DFT results

La2Mg4CoIr (#38); r2SCAN meta-GGA; magnitude of the spin contribution to the cobalt magnetic moment in the presence of SOC 1.62 μ_B
CuTe2I (#14); r2SCAN+rVV10; electric field gradient (EFG) Vzz at copper nuclei -1.35 ×10²¹ V/m²; quadrupole asymmetry parameter for copper 0.93; modulus of the copper nuclear quadrupole coupling e²Qq/h 7.16 MHz; highest NQR transition frequency for Cu 4.06 MHz; electric field gradient (EFG) Vzz at iodine nuclei -16.4 ×10²¹ V/m²; quadrupole asymmetry parameter for iodine 0.86
Co7Ni5 (#25); r2SCAN meta-GGA; DOS at EF 0.97 per eV per atom
Bi7Cu4S12 (C2/m); r2SCAN meta-GGA; calculated energy gap 0.00 eV
Ru2GeAs (#26); r2SCAN meta-GGA; ε2 at 0.5 eV excluding the intraband (Drude) term 10; ε2 at 0.75 eV excluding the intraband (Drude) term 17; ε2 at 1 eV excluding the intraband (Drude) term 18; ε2 at 1.25 eV excluding the intraband (Drude) term 17; ε2 at 1.5 eV excluding the intraband (Drude) term 16; ε2 at 2 eV excluding the intraband (Drude) term 20
C16H17NO5S (P-1); r2SCAN+rVV10; effective electron mass along a direction 10° from [010] 20 m_e
Nb3V8Au (#156); r2SCAN meta-GGA; G-modulus 65.6 GPa; Young's modulus of elasticity 175 GPa; Poisson's ratio 0.34; ρ 8.18 g/cm³; incompressibility K 178 GPa; universal elastic anisotropy (AU) 0.06
BiScIn2S6 (#11); r2SCAN+rVV10; electric field gradient (EFG) Vzz at bismuth nuclei -25.6 ×10²¹ V/m²; quadrupole asymmetry parameter for bismuth 0.49; modulus of the bismuth nuclear quadrupole coupling e²Qq/h 261 MHz; highest NQR transition frequency for Bi 42.7 MHz; electric field gradient (EFG) Vzz at scandium nuclei 2.40 ×10²¹ V/m²; quadrupole asymmetry parameter for scandium 0.51
Zr2Ag (#63); r2SCAN meta-GGA; formation energy -0.02 eV atom⁻¹
La3OsO8 (#2); r2SCAN meta-GGA; Os–O nearest-neighbor distance 1.79 Å; La–O nearest-neighbor distance 2.34 Å
tetragonal europium orthovanadate (#141); r2SCAN meta-GGA; ab-plane effective electron mass 46 m_e; electron effective mass along [001] 9.0 m_e
In2WO6 (#13); r2SCAN meta-GGA; average volume per atom 12.1 Å³/atom
BeB12C2 (#166); r2SCAN meta-GGA; incompressibility 229 GPa
Ti3WNi2 (#123); r2SCAN meta-GGA; average volume of titanium atoms by Bader partitioning 10.1 Å^3; average volume of tungsten atoms by Bader partitioning 21.3 Å^3; average volume of nickel atoms by Bader partitioning 17.0 Å^3
RbScTe2 (P63/mmc); r2SCAN shifted to the HSE06 gap + spin-orbit coupling; ordinary refractive index at 589 nm 3.41; index of refraction for c-polarized light (589 nm) 2.76
Cs4Cl3F (#65); r2SCAN+rVV10 shifted to the HSE06 gap; direct absorption onset at α = 1 μm⁻¹ 6.28 eV; calculated excess of the optical onset over the energy gap 0.14 eV; direct absorption onset at α = 10 μm⁻¹ 6.82 eV; optical absorption coefficient for vertical transitions at a wavelength of 589 nm 0.00 per μm; ideal solar cell efficiency for a 0.5 μm thick absorber with direct absorption only 0.0 %